Calculated properties

[DFT-HSE06] Pt₂MoO₇ (platinum molybdenum oxide) [P2₁/c, monoclinic]: calculated minimum vertical gap between the valence and conduction bands = 1.89 eV
[r2SCAN+rVV10] ScTi3Sb4 [C2/m]: ΔE_f = -0.69 eV/atom
[DFT-r2SCAN] PdTiO4 [P21/c], no spin: ΔE_f = -1.88 eV/atom
[r2SCAN+rVV10] MgPd₅P₄ (magnesium palladium phosphide) [P4/mmm, tetragonal]: density ρ = 7.27 g/cc, formation energy with respect to competing phases = 174 meV/atom, cohesive energy E_c = 4.23 eV/atom, density of states at the Fermi energy = 0.15 per eV per atom
[r2SCAN+rVV10] GaTiAsO₆ [P321, trigonal]: density ρ = 5.48 g/cc, cohesive energy E_c = 5.38 eV/atom
[HSE06+D3] InTaS4 [P21/c]: calculated minimum vertical gap between the valence and conduction bands = 1.17 eV, density ρ = 5.79 g/cc
[DFT-r2SCAN] Sr3AgOsO6 [R-3c]: bulk modulus B = 108 GPa
[DFT-r2SCAN] PrVO4 [I41/amd], (310) surface: surface formation energy = 0.74 J/m²
[r2SCAN+rVV10] V₃NiSb₅ (vanadium nickel antimonide) [Pm, monoclinic]: magnetic moment per atom = 0.00 μ_B/atom
[DFT-r2SCAN] Au₅O(BO₃) [C2/c, monoclinic]: calculated energy band gap = 0.99 eV
[r2SCAN+rVV10] InGeSb [P3m1, trigonal]: density ρ = 5.57 g/cc, formation energy with respect to competing phases = 127 meV/atom, cohesive energy E_c = 3.18 eV/atom, density of states at the Fermi energy = 0.08 per eV per atom
[DFT-r2SCAN] Tl₂YOsO₇ (thallium yttrium osmium oxide) [Cmmm, orthorhombic]: magnetic moment per atom = 0.00 μ_B/atom